Computed values

PBE predicts that trigonal Nb2CN [P3m1, no. 156] has an electronic density of states near the Fermi level (within about 0.2 eV) of 0.678 states/eV per atom.
PBE+D3(BJ) predicts that Cl incorporated on the S sublattice (ClS) (next to 3 W) in hexagonal ordered W0.5Mo0.5S2 [P-6m2, no. 187] (1-in-16 replacement) has a length of lattice vector a of 3.145 Å, a cell parameter along the c axis of 12.10 Å, a mean dopant–neighbour distance over the 3 closest atoms of 2.509 Å and a lattice volume change on a per-atom basis of -0.373 %.